Relaxed structures from a DFT study of O on C's site at the Si core of the basal 90° Shockley partial in SiC (P63mc)

They can include metastable forms and reference structures, such as a clean host or a free molecule. Learned potentials proposed many of the starting structures, and made any amorphous part.

The defect in the dipole's cell (C447OSi448), relaxed in r2SCAN:
896
Lattice="19.5304 -20.1947 -1.4829 17.7455 20.1947 1.5496 0 0 12.3107" pbc="T T T"
C 7.013 -2.981 -0.082
Si 5.336 -2.254 -0.098
C 19.107 -17.969 -0.015
Si 20.906 -17.344 -0.022
C 15.688 -15.43 0.005
C 20.987 -15.45 -0.002
Si 17.464 -14.803 0.005
Si 22.779 -14.824 0.002
C 17.5 -12.91 0.021
C 22.817 -12.918 0.025
Si 15.737 -12.279 0.022
Si 21.043 -12.284 0.024
Si 26.39 -12.31 0.046
C 10.43 -10.422 0.026
C 15.737 -10.399 0.036
C 21.053 -10.389 0.04
Si 13.963 -9.782 0.036
Si 19.273 -9.759 0.041
Si 24.621 -9.742 0.046
C 8.649 -7.955 0.005
Si 10.421 -7.36 0.038
C 31.814 -5.309 0.041
Si 6.937 -4.855 -0.031
Si 28.184 -4.564 0.047
C 33.734 -2.806 0.018
C 28.188 -2.547 0.039
Si 31.965 -2.153 0.006
C 26.401 -10.391 0.05
C 13.941 -7.903 0.051
C 19.25 -7.863 0.056
C 24.619 -7.823 0.057
C 29.974 -7.817 0.054
Si 15.696 -7.26 0.058
Si 21.022 -7.228 0.059
Si 26.402 -7.168 0.058
C 10.412 -5.511 0.061
C 15.643 -5.376 0.08
C 20.967 -5.337 0.074
C 26.388 -5.242 0.066
Si 12.139 -4.821 0.082
Si 17.391 -4.727 0.081
Si 22.735 -4.688 0.075
C 12.083 -2.935 0.128
C 17.274 -2.835 0.099
C 22.613 -2.797 0.091
Si 15.479 -2.219 0.114
Si 20.785 -2.183 0.093
Si 26.189 -2.046 0.086
C 15.25 -0.333 0.14
C 20.555 -0.302 0.104
Si 18.757 0.323 0.107
Si 23.999 0.367 0.127
Si 10.32 -2.409 0.155
C 25.754 -0.219 0.165
Si 13.424 0.279 0.191
C 9.896 -0.575 0.451
C 8.31 -0.559 1.103
Si 7.891 -2.392 1.443
C 2.935 -0.318 1.424
Si 4.762 0.293 1.373
C 4.941 2.185 1.436
Si 6.78 2.769 1.441
Si 18.254 -17.33 1.528
C 23.66 -15.469 1.536
C 18.333 -15.44 1.541
Si 14.837 -14.777 1.548
Si 20.114 -14.81 1.541
Si 7.768 -7.354 1.538
C 7.781 -5.497 1.522
C 4.44 -2.876 1.453
Si 2.718 -2.214 1.46
Si 34.678 -2.185 1.55
C 34.888 -0.291 1.527
Si 36.693 0.335 1.523
C 31.577 2.259 1.541
Si 33.365 2.879 1.544
Si 28.175 2.997 1.539
C 6.822 4.679 1.496
Si 10.431 10.443 1.544
C 15.802 12.311 1.535
C 21.101 12.282 1.536
Si 17.587 12.931 1.532
Si 22.874 12.884 1.536
Si 12.244 12.979 1.535
C 17.648 14.825 1.514
C 22.911 14.762 1.514
Si 14.103 15.487 1.516
Si 19.439 15.451 1.507
C 19.558 17.349 1.479
Si 17.816 17.996 1.485
C 14.86 -12.896 1.56
C 20.154 -12.911 1.56
C 25.49 -12.941 1.577
Si 13.092 -12.276 1.559
Si 18.385 -12.282 1.562
Si 23.715 -12.291 1.568
C 13.089 -10.41 1.571
C 18.389 -10.394 1.577
C 23.727 -10.384 1.581
Si 11.313 -9.811 1.567
Si 16.614 -9.766 1.578
Si 21.943 -9.751 1.582
Si 27.292 -9.741 1.592
C 11.302 -7.949 1.577
C 16.588 -7.876 1.595
C 21.93 -7.848 1.595
C 27.298 -7.81 1.596
Si 13.054 -7.3 1.592
Si 18.351 -7.242 1.598
Si 23.708 -7.203 1.598
Si 29.081 -7.166 1.592
C 13.018 -5.426 1.617
C 18.294 -5.355 1.615
C 23.667 -5.306 1.61
C 29.096 -5.223 1.585
Si 9.543 -4.92 1.601
Si 14.751 -4.753 1.623
Si 20.052 -4.712 1.616
Si 30.927 -4.656 1.577
Si 25.444 -4.634 1.61
C 19.929 -2.82 1.632
C 25.347 -2.74 1.628
C 30.999 -2.735 1.562
Si 18.121 -2.2 1.638
Si 23.476 -2.148 1.632
Si 29.213 -2.087 1.575
Si 21.399 0.338 1.645
Si 31.483 0.393 1.565
C 10.508 2.086 1.647
C 15.933 2.203 1.639
C 21.24 2.23 1.621
C 26.459 2.351 1.596
Si 12.302 2.77 1.643
Si 17.696 2.838 1.625
Si 22.981 2.875 1.616
C 12.236 4.674 1.6
C 17.612 4.727 1.6
C 22.918 4.76 1.594
C 28.185 4.851 1.554
Si 8.628 5.29 1.561
Si 14.02 5.333 1.597
Si 19.377 5.365 1.594
Si 24.663 5.425 1.587
Si 29.949 5.44 1.557
C 8.637 7.224 1.555
C 13.991 7.242 1.575
C 19.338 7.258 1.575
C 24.642 7.296 1.574
C 29.956 7.312 1.569
Si 12.204 7.867 1.568
Si 17.558 7.88 1.573
Si 22.869 7.891 1.573
Si 28.18 7.914 1.568
C 12.207 9.782 1.552
C 17.551 9.772 1.556
C 22.857 9.764 1.559
Si 15.778 10.408 1.552
Si 21.09 10.395 1.554
Si 26.398 10.375 1.565
C 9.558 -3.089 1.665
C 14.649 -2.86 1.652
Si 12.866 -2.261 1.676
C 17.911 -0.316 1.65
C 23.183 -0.279 1.66
O 29.836 -0.264 1.736
Si 16.1 0.309 1.67
Si 26.728 0.477 1.672
C 12.574 -0.378 1.758
Si 10.704 0.186 1.89
Si 7.494 0.207 2.75
C 5.622 -0.36 2.883
Si 6.937 -4.854 3.046
C 7.013 -2.981 2.995
Si 5.336 -2.254 2.979
Si 2.079 0.322 2.973
C 7.686 2.106 2.97
C 2.245 2.214 2.994
Si 4.059 2.828 2.984
Si 5.932 5.336 3.036
Si 22.073 15.421 3.045
C 16.901 17.363 3.03
C 19.111 -17.969 3.064
Si 20.908 -17.343 3.057
C 15.697 -15.423 3.083
C 20.988 -15.449 3.076
Si 17.468 -14.799 3.084
Si 22.78 -14.824 3.079
C 17.503 -12.907 3.099
C 22.817 -12.918 3.102
Si 15.738 -12.276 3.101
Si 21.044 -12.284 3.102
Si 26.391 -12.31 3.123
C 10.429 -10.421 3.103
C 15.737 -10.398 3.114
C 21.054 -10.389 3.117
C 26.401 -10.391 3.127
Si 13.963 -9.782 3.114
Si 19.273 -9.759 3.119
Si 24.621 -9.742 3.124
C 8.649 -7.955 3.083
C 13.941 -7.903 3.129
C 19.251 -7.863 3.134
C 24.619 -7.823 3.134
C 29.975 -7.818 3.131
Si 10.421 -7.36 3.115
Si 15.696 -7.26 3.136
Si 21.023 -7.228 3.136
Si 26.402 -7.168 3.137
C 10.412 -5.51 3.139
C 31.818 -5.309 3.115
C 26.389 -5.242 3.144
Si 28.186 -4.569 3.125
C 33.75 -2.813 3.094
C 28.19 -2.565 3.11
Si 31.991 -2.15 3.104
C 32.291 -0.265 3.069
Si 34.075 0.351 3.076
Si 28.811 0.528 3.063
C 34.215 2.24 3.08
C 23.869 2.255 3.149
C 29.039 2.376 3.062
Si 9.545 2.694 3.138
Si 25.584 2.939 3.133
Si 30.779 2.945 3.091
C 9.528 4.629 3.117
C 14.933 4.712 3.141
C 20.272 4.738 3.135
C 25.55 4.812 3.117
C 30.82 4.814 3.094
Si 11.32 5.299 3.13
Si 16.708 5.354 3.135
Si 22.029 5.379 3.129
Si 27.302 5.454 3.095
C 11.311 7.224 3.109
C 16.67 7.253 3.114
C 21.994 7.266 3.113
C 27.296 7.318 3.104
Si 9.532 7.87 3.094
Si 14.885 7.874 3.111
Si 20.22 7.882 3.111
Si 25.521 7.906 3.109
C 9.538 9.794 3.083
C 14.882 9.774 3.093
C 20.208 9.767 3.096
C 25.512 9.768 3.104
Si 13.106 10.419 3.088
Si 18.44 10.403 3.091
Si 23.739 10.382 3.096
C 13.129 12.333 3.075
C 18.459 12.299 3.074
C 23.741 12.256 3.08
Si 14.923 12.945 3.071
Si 20.237 12.917 3.071
C 14.98 14.843 3.056
C 20.292 14.807 3.05
Si 16.784 15.465 3.05
C 15.643 -5.376 3.157
C 20.968 -5.338 3.151
Si 12.139 -4.821 3.16
Si 17.39 -4.728 3.158
Si 22.737 -4.688 3.154
C 12.083 -2.935 3.205
C 17.273 -2.836 3.177
C 22.617 -2.797 3.17
Si 10.32 -2.409 3.232
Si 15.478 -2.219 3.192
Si 20.788 -2.185 3.171
Si 26.205 -2.053 3.166
C 15.249 -0.334 3.218
C 20.564 -0.303 3.185
C 25.842 -0.218 3.216
Si 18.761 0.323 3.186
Si 24.05 0.362 3.184
C 13.242 2.171 3.193
C 18.599 2.216 3.166
Si 15.016 2.819 3.174
Si 20.352 2.851 3.157
Si 13.424 0.279 3.269
C 9.896 -0.575 3.529
C 8.309 -0.559 4.18
C 4.44 -2.876 4.53
Si 7.891 -2.393 4.521
Si 2.718 -2.214 4.538
C 2.934 -0.318 4.503
C 29.723 -0.2 4.526
Si 4.762 0.294 4.451
C 4.941 2.185 4.514
Si 6.78 2.769 4.519
C 18.013 19.892 4.544
Si 18.254 -17.331 4.607
C 23.66 -15.469 4.614
C 18.334 -15.44 4.62
Si 14.836 -14.777 4.624
Si 20.115 -14.81 4.62
C 14.859 -12.895 4.637
C 20.154 -12.911 4.638
Si 13.092 -12.275 4.638
Si 18.385 -12.282 4.64
Si 23.715 -12.291 4.646
C 13.088 -10.409 4.649
Si 11.313 -9.811 4.645
Si 7.768 -7.354 4.616
C 7.78 -5.497 4.6
C 31.02 -2.761 4.64
Si 34.684 -2.186 4.631
Si 29.238 -2.039 4.637
C 34.903 -0.292 4.615
Si 36.7 0.334 4.607
Si 31.467 0.389 4.6
C 31.607 2.277 4.619
Si 33.374 2.886 4.624
Si 28.171 3.012 4.616
C 6.822 4.679 4.574
C 28.185 4.861 4.626
Si 8.628 5.29 4.638
Si 29.951 5.448 4.634
C 8.637 7.224 4.632
C 24.644 7.292 4.648
C 29.956 7.317 4.646
Si 12.204 7.867 4.646
Si 22.87 7.89 4.648
Si 28.18 7.915 4.644
C 12.207 9.782 4.629
C 17.551 9.772 4.633
C 22.858 9.763 4.637
Si 10.431 10.443 4.622
Si 15.778 10.408 4.629
Si 21.091 10.394 4.631
Si 26.398 10.376 4.642
C 15.802 12.311 4.613
C 21.101 12.282 4.613
Si 17.587 12.931 4.61
Si 22.873 12.885 4.614
Si 12.245 12.978 4.611
C 17.648 14.824 4.592
C 22.91 14.762 4.592
Si 14.108 15.484 4.594
Si 19.439 15.451 4.585
C 19.56 17.349 4.556
Si 17.818 17.996 4.563
C 25.49 -12.941 4.655
C 18.39 -10.394 4.655
C 23.727 -10.385 4.659
Si 16.614 -9.765 4.657
Si 21.943 -9.751 4.659
Si 27.293 -9.741 4.67
C 11.302 -7.948 4.655
C 16.588 -7.876 4.673
C 21.929 -7.848 4.673
C 27.298 -7.811 4.673
Si 13.053 -7.301 4.67
Si 18.351 -7.242 4.676
Si 23.708 -7.204 4.676
Si 29.082 -7.165 4.67
C 13.018 -5.426 4.694
C 18.293 -5.356 4.693
C 23.667 -5.306 4.687
C 29.099 -5.227 4.662
Si 9.543 -4.92 4.679
Si 14.751 -4.753 4.701
Si 20.052 -4.713 4.693
Si 30.934 -4.658 4.657
Si 25.447 -4.635 4.69
C 9.558 -3.089 4.743
C 14.649 -2.861 4.729
C 19.929 -2.821 4.708
C 25.355 -2.74 4.708
Si 18.121 -2.201 4.715
Si 23.487 -2.15 4.708
C 17.91 -0.317 4.726
C 23.225 -0.275 4.73
Si 16.1 0.309 4.746
Si 21.42 0.339 4.718
C 10.508 2.086 4.724
C 15.933 2.203 4.716
C 21.248 2.23 4.696
C 26.439 2.382 4.68
Si 12.302 2.77 4.72
Si 17.696 2.838 4.702
Si 22.99 2.871 4.686
C 12.236 4.674 4.678
C 17.611 4.727 4.677
C 22.921 4.757 4.668
Si 14.019 5.333 4.675
Si 19.377 5.365 4.67
Si 24.667 5.418 4.655
C 13.991 7.242 4.653
C 19.338 7.258 4.652
Si 17.558 7.88 4.65
Si 12.866 -2.261 4.753
C 12.574 -0.378 4.835
Si 26.671 0.527 4.8
Si 10.704 0.185 4.967
Si 7.493 0.207 5.828
C 5.621 -0.359 5.961
Si 28.85 0.542 5.979
C 7.686 2.106 6.048
C 19.109 -17.969 6.143
Si 20.906 -17.344 6.135
Si 6.936 -4.854 6.124
C 7.013 -2.981 6.073
Si 5.336 -2.254 6.057
C 32.277 -0.264 6.14
Si 2.08 0.322 6.054
C 2.245 2.214 6.073
C 29.014 2.396 6.144
Si 4.059 2.828 6.062
Si 5.933 5.336 6.114
Si 14.923 12.944 6.15
Si 20.237 12.917 6.149
C 14.981 14.841 6.135
C 20.292 14.807 6.128
Si 22.073 15.421 6.122
Si 16.785 15.464 6.129
C 16.905 17.361 6.108
C 15.692 -15.425 6.16
C 20.987 -15.45 6.155
Si 17.465 -14.801 6.161
Si 22.779 -14.824 6.157
C 17.501 -12.908 6.176
C 22.817 -12.919 6.18
Si 15.737 -12.277 6.179
Si 21.044 -12.284 6.18
Si 26.39 -12.31 6.201
C 10.429 -10.42 6.181
C 15.737 -10.398 6.192
C 21.054 -10.389 6.195
C 26.401 -10.392 6.205
Si 13.963 -9.782 6.192
Si 19.273 -9.759 6.197
Si 24.62 -9.743 6.202
C 8.648 -7.955 6.16
C 13.941 -7.903 6.207
C 19.251 -7.863 6.212
C 24.617 -7.826 6.212
C 29.975 -7.819 6.209
Si 10.42 -7.36 6.193
Si 15.696 -7.26 6.214
Si 21.022 -7.228 6.214
Si 26.4 -7.171 6.214
C 10.412 -5.511 6.216
C 15.643 -5.377 6.235
C 20.967 -5.338 6.228
C 31.819 -5.316 6.196
C 26.387 -5.25 6.222
Si 12.139 -4.821 6.237
Si 17.39 -4.728 6.236
Si 22.736 -4.689 6.229
Si 28.182 -4.567 6.2
C 22.617 -2.797 6.243
C 33.75 -2.814 6.173
C 28.179 -2.596 6.178
Si 20.788 -2.185 6.245
Si 26.224 -2.062 6.249
Si 31.986 -2.148 6.173
Si 34.06 0.35 6.153
C 18.6 2.216 6.241
C 34.217 2.24 6.159
C 23.865 2.259 6.231
Si 9.545 2.694 6.216
Si 20.353 2.851 6.23
Si 30.772 2.943 6.158
Si 25.572 2.958 6.216
C 9.528 4.629 6.195
C 14.933 4.712 6.219
C 20.273 4.738 6.211
C 25.547 4.824 6.197
C 30.817 4.816 6.17
Si 11.32 5.299 6.208
Si 16.708 5.354 6.212
Si 22.03 5.379 6.203
Si 27.301 5.459 6.172
C 11.311 7.224 6.186
C 16.67 7.253 6.192
C 21.995 7.266 6.189
C 27.296 7.321 6.181
Si 9.532 7.869 6.172
Si 14.885 7.874 6.189
Si 20.22 7.882 6.188
Si 25.52 7.907 6.184
C 9.538 9.794 6.161
C 14.883 9.775 6.171
C 20.208 9.767 6.173
C 25.512 9.769 6.18
Si 13.106 10.419 6.166
Si 18.44 10.403 6.169
Si 23.739 10.383 6.173
C 13.128 12.333 6.152
C 18.459 12.299 6.151
C 23.74 12.257 6.157
C 12.083 -2.935 6.283
C 17.273 -2.836 6.254
Si 10.32 -2.409 6.31
Si 15.478 -2.219 6.269
C 15.248 -0.334 6.295
C 20.566 -0.303 6.252
C 25.852 -0.213 6.34
Si 13.424 0.279 6.346
Si 18.762 0.323 6.258
Si 24.05 0.368 6.28
C 13.242 2.172 6.271
Si 15.016 2.819 6.251
C 9.896 -0.575 6.607
C 8.31 -0.559 7.258
Si 4.762 0.294 7.53
C 4.44 -2.876 7.609
Si 7.891 -2.393 7.598
Si 2.717 -2.214 7.617
C 2.934 -0.318 7.583
C 29.637 -0.192 7.562
C 4.94 2.185 7.593
Si 6.78 2.769 7.597
C 19.56 17.349 7.635
Si 17.819 17.995 7.643
C 18.016 19.892 7.627
Si 18.247 -17.332 7.683
C 23.659 -15.469 7.692
C 18.33 -15.442 7.697
Si 14.832 -14.78 7.7
Si 20.113 -14.811 7.697
C 14.857 -12.898 7.714
C 20.153 -12.912 7.715
C 25.49 -12.942 7.733
Si 13.091 -12.277 7.716
Si 18.384 -12.283 7.718
Si 23.714 -12.292 7.724
C 13.088 -10.41 7.728
C 18.389 -10.394 7.733
C 23.727 -10.386 7.737
Si 11.313 -9.811 7.723
Si 16.613 -9.766 7.735
Si 21.943 -9.752 7.737
Si 27.292 -9.742 7.747
C 11.302 -7.949 7.732
Si 7.768 -7.354 7.693
Si 13.053 -7.301 7.748
Si 29.08 -7.165 7.747
C 7.781 -5.497 7.677
C 29.095 -5.23 7.74
Si 30.928 -4.657 7.732
C 31.006 -2.758 7.713
Si 34.679 -2.185 7.708
Si 29.213 -2.043 7.692
C 34.891 -0.292 7.695
Si 36.691 0.334 7.687
Si 31.419 0.385 7.652
C 31.591 2.273 7.691
Si 33.363 2.882 7.697
Si 28.162 3.015 7.693
C 6.822 4.679 7.651
C 22.917 4.761 7.744
C 28.179 4.865 7.706
Si 8.628 5.29 7.716
Si 19.378 5.365 7.747
Si 24.661 5.431 7.732
Si 29.947 5.447 7.711
C 8.637 7.223 7.71
C 13.991 7.242 7.73
C 19.339 7.258 7.73
C 24.642 7.301 7.724
C 29.955 7.316 7.724
Si 12.205 7.867 7.723
Si 17.559 7.88 7.728
Si 22.868 7.892 7.726
Si 28.179 7.916 7.722
C 12.207 9.782 7.707
C 17.551 9.771 7.711
C 22.856 9.765 7.714
Si 10.431 10.443 7.7
Si 15.778 10.408 7.707
Si 21.09 10.395 7.709
Si 26.397 10.376 7.72
C 15.802 12.31 7.691
C 21.101 12.283 7.691
Si 17.587 12.931 7.688
Si 22.873 12.885 7.691
Si 12.245 12.976 7.69
C 17.648 14.824 7.67
C 22.91 14.762 7.67
Si 14.106 15.484 7.673
Si 19.439 15.451 7.663
C 16.588 -7.877 7.75
C 21.929 -7.849 7.751
C 27.298 -7.813 7.751
Si 18.351 -7.242 7.754
Si 23.707 -7.205 7.753
C 13.018 -5.427 7.772
C 18.294 -5.355 7.771
C 23.665 -5.307 7.765
Si 9.543 -4.92 7.757
Si 14.751 -4.753 7.778
Si 20.052 -4.712 7.771
Si 25.444 -4.639 7.765
C 9.558 -3.089 7.821
C 14.649 -2.86 7.807
C 19.929 -2.82 7.784
C 25.347 -2.743 7.783
Si 12.866 -2.261 7.831
Si 18.121 -2.201 7.792
Si 23.479 -2.151 7.784
C 17.911 -0.316 7.801
C 23.195 -0.278 7.802
Si 16.1 0.309 7.822
Si 21.403 0.339 7.791
C 10.508 2.086 7.802
C 15.933 2.203 7.794
C 21.239 2.231 7.771
C 26.425 2.389 7.764
Si 12.302 2.77 7.798
Si 17.697 2.838 7.778
Si 22.978 2.876 7.763
C 12.236 4.674 7.755
C 17.612 4.727 7.754
Si 14.02 5.333 7.752
C 12.574 -0.378 7.913
Si 26.613 0.539 7.945
Si 10.704 0.185 8.045
Si 7.494 0.207 8.906
C 5.622 -0.36 9.039
Si 5.336 -2.254 9.135
Si 2.076 0.322 9.132
Si 28.8 0.541 9.056
C 7.686 2.106 9.126
Si 4.059 2.828 9.14
C 19.103 -17.97 9.22
Si 20.903 -17.345 9.212
C 20.985 -15.45 9.232
C 15.689 -15.428 9.237
Si 17.463 -14.803 9.238
Si 22.778 -14.825 9.235
C 8.649 -7.956 9.238
Si 6.937 -4.855 9.202
C 7.013 -2.981 9.151
C 33.739 -2.81 9.249
Si 31.97 -2.148 9.243
C 32.229 -0.262 9.214
Si 34.031 0.35 9.224
C 2.244 2.214 9.152
C 34.207 2.238 9.234
C 29 2.391 9.219
Si 30.76 2.937 9.23
C 30.811 4.81 9.247
Si 5.932 5.335 9.192
Si 9.532 7.869 9.249
C 9.538 9.794 9.239
C 14.883 9.774 9.249
Si 13.106 10.418 9.244
Si 18.439 10.403 9.247
C 13.129 12.331 9.231
C 18.459 12.299 9.23
C 23.74 12.257 9.235
Si 14.923 12.945 9.228
Si 20.236 12.917 9.227
C 14.98 14.841 9.214
C 20.292 14.807 9.206
Si 22.073 15.421 9.2
Si 16.783 15.465 9.207
C 16.902 17.363 9.187
C 17.5 -12.91 9.254
C 22.817 -12.919 9.258
Si 15.736 -12.28 9.256
Si 21.043 -12.285 9.257
Si 26.39 -12.31 9.279
C 10.429 -10.422 9.259
C 15.736 -10.4 9.27
C 21.053 -10.389 9.273
C 26.401 -10.392 9.283
Si 13.962 -9.782 9.27
Si 19.273 -9.759 9.274
Si 24.62 -9.743 9.279
C 13.941 -7.903 9.285
C 19.25 -7.863 9.29
C 24.617 -7.826 9.29
C 29.974 -7.819 9.288
Si 10.421 -7.36 9.271
Si 15.696 -7.26 9.292
Si 21.022 -7.228 9.292
Si 26.399 -7.171 9.291
C 10.412 -5.511 9.294
C 15.643 -5.376 9.313
C 20.967 -5.338 9.306
C 26.383 -5.251 9.299
C 31.816 -5.315 9.273
Si 12.139 -4.821 9.315
Si 17.391 -4.727 9.313
Si 22.736 -4.689 9.307
Si 28.176 -4.566 9.274
C 17.274 -2.835 9.331
C 22.614 -2.797 9.321
C 28.166 -2.593 9.258
Si 15.479 -2.219 9.347
Si 20.785 -2.184 9.323
Si 26.204 -2.067 9.325
C 20.558 -0.302 9.33
Si 18.758 0.323 9.336
C 13.242 2.172 9.348
C 18.598 2.216 9.32
C 23.847 2.263 9.306
Si 9.545 2.694 9.294
Si 15.016 2.819 9.329
Si 20.351 2.852 9.31
Si 25.546 2.982 9.29
C 9.528 4.629 9.273
C 14.933 4.711 9.296
C 20.273 4.738 9.289
C 25.538 4.84 9.271
Si 11.32 5.299 9.285
Si 16.708 5.354 9.29
Si 22.029 5.38 9.283
Si 27.296 5.463 9.25
C 11.311 7.224 9.264
C 16.671 7.253 9.27
C 21.996 7.267 9.268
C 27.295 7.323 9.259
Si 14.885 7.874 9.266
Si 20.22 7.882 9.266
Si 25.519 7.908 9.264
C 20.208 9.767 9.251
C 25.511 9.769 9.259
Si 23.738 10.383 9.251
C 12.083 -2.935 9.361
Si 10.32 -2.409 9.388
C 15.249 -0.334 9.372
C 25.765 -0.225 9.407
Si 13.424 0.279 9.424
Si 23.995 0.37 9.353
C 9.896 -0.575 9.684
C 8.31 -0.559 10.336
Si 4.763 0.293 10.606
C 4.44 -2.876 10.686
Si 7.891 -2.393 10.676
Si 2.718 -2.214 10.693
C 2.935 -0.318 10.659
C 29.607 -0.196 10.659
Si 31.383 0.39 10.738
C 4.941 2.185 10.67
Si 6.78 2.769 10.675
C 6.822 4.679 10.729
C 17.647 14.825 10.748
C 22.91 14.762 10.747
Si 14.102 15.486 10.749
Si 19.439 15.451 10.741
C 19.558 17.349 10.713
Si 17.815 17.996 10.721
C 18.008 19.892 10.706
Si 18.246 -17.333 10.761
C 23.659 -15.469 10.769
C 18.329 -15.442 10.774
Si 14.829 -14.785 10.778
Si 20.112 -14.811 10.774
C 14.856 -12.901 10.793
C 20.153 -12.912 10.793
C 25.49 -12.942 10.811
Si 13.091 -12.278 10.793
Si 18.384 -12.283 10.795
Si 23.714 -12.291 10.802
C 13.088 -10.411 10.805
C 18.389 -10.395 10.81
C 23.727 -10.385 10.815
Si 11.313 -9.812 10.801
Si 16.613 -9.766 10.812
Si 21.943 -9.752 10.815
Si 27.292 -9.741 10.825
C 11.302 -7.949 10.81
C 16.588 -7.877 10.828
C 21.929 -7.848 10.828
C 27.297 -7.812 10.829
Si 7.768 -7.354 10.771
Si 13.054 -7.301 10.825
Si 18.351 -7.242 10.831
Si 23.707 -7.205 10.83
Si 29.079 -7.164 10.825
C 7.781 -5.497 10.755
C 13.018 -5.426 10.85
C 18.293 -5.355 10.848
C 23.664 -5.307 10.843
C 29.093 -5.223 10.818
Si 9.543 -4.92 10.834
Si 20.052 -4.712 10.849
Si 30.926 -4.657 10.807
Si 25.443 -4.639 10.842
C 31 -2.757 10.789
Si 34.67 -2.185 10.783
Si 29.209 -2.042 10.767
C 34.866 -0.291 10.771
Si 36.681 0.334 10.763
C 31.585 2.269 10.765
C 26.389 2.42 10.827
Si 22.978 2.877 10.849
Si 33.358 2.88 10.771
Si 28.142 3.015 10.76
C 12.236 4.674 10.833
C 17.612 4.727 10.832
C 22.917 4.761 10.826
C 28.173 4.864 10.784
Si 8.628 5.29 10.794
Si 14.02 5.333 10.83
Si 19.378 5.365 10.826
Si 24.663 5.426 10.819
Si 29.944 5.441 10.789
C 8.637 7.223 10.788
C 13.991 7.242 10.808
C 19.339 7.258 10.808
C 24.643 7.297 10.807
C 29.954 7.312 10.803
Si 12.205 7.867 10.801
Si 17.559 7.88 10.806
Si 22.869 7.891 10.805
Si 28.179 7.914 10.802
C 12.207 9.782 10.785
C 17.551 9.772 10.789
C 22.857 9.764 10.792
Si 10.43 10.443 10.778
Si 15.778 10.408 10.785
Si 21.09 10.395 10.787
Si 26.398 10.375 10.798
C 15.802 12.311 10.769
C 21.101 12.282 10.769
Si 17.587 12.931 10.766
Si 22.873 12.885 10.769
Si 12.244 12.977 10.767
Si 14.751 -4.753 10.856
C 9.558 -3.089 10.898
C 14.65 -2.86 10.885
C 19.929 -2.819 10.863
C 25.343 -2.746 10.861
Si 12.866 -2.261 10.909
Si 18.121 -2.2 10.87
Si 23.471 -2.148 10.864
C 17.91 -0.315 10.88
C 23.174 -0.276 10.888
Si 16.1 0.309 10.901
Si 21.391 0.339 10.874
Si 26.498 0.557 10.947
C 10.509 2.086 10.88
C 15.933 2.203 10.872
C 21.237 2.231 10.853
Si 12.302 2.77 10.875
Si 17.696 2.838 10.857
C 12.575 -0.378 10.99
Si 10.704 0.186 11.123
Si 7.494 0.207 11.983
Si 28.553 0.584 11.995
C 5.622 -0.36 12.116
Si 2.078 0.322 12.206
C 7.686 2.106 12.203
C 2.244 2.214 12.227
Si 4.059 2.828 12.217
C 32.186 -0.263 12.309
Si 34.027 0.353 12.308
C 34.202 2.238 12.312
C 28.999 2.373 12.284
Si 30.753 2.921 12.298
C 30.809 4.798 12.327
Si 5.932 5.335 12.269
Si 27.3 5.455 12.335
C 11.311 7.224 12.342
C 16.67 7.253 12.348
C 21.995 7.267 12.347
C 27.296 7.318 12.34
Si 9.532 7.869 12.327
Si 14.885 7.874 12.344
Si 20.22 7.882 12.344
Si 25.52 7.906 12.344
C 9.538 9.794 12.317
C 14.882 9.774 12.327
C 20.208 9.767 12.329
C 25.512 9.768 12.337
Si 13.106 10.419 12.322
Si 18.439 10.403 12.325
Si 23.739 10.382 12.329
C 13.128 12.333 12.309
C 18.459 12.299 12.307
C 23.741 12.256 12.313
Si 14.922 12.946 12.305
Si 20.237 12.917 12.304
C 14.978 14.844 12.291
C 20.292 14.807 12.283
Si 22.073 15.421 12.278
Si 16.782 15.466 12.284
C 16.896 17.365 12.265
C 13.242 2.172 12.426
C 18.597 2.216 12.399
C 23.853 2.261 12.392
Si 9.545 2.694 12.371
Si 15.016 2.819 12.407
Si 20.35 2.852 12.39
Si 25.563 2.961 12.385
C 9.528 4.629 12.35
C 14.933 4.711 12.374
C 20.272 4.738 12.368
C 25.543 4.826 12.363
Si 11.32 5.299 12.363
Si 16.708 5.354 12.368
Si 22.029 5.38 12.363
C 18.011 19.892 13.776
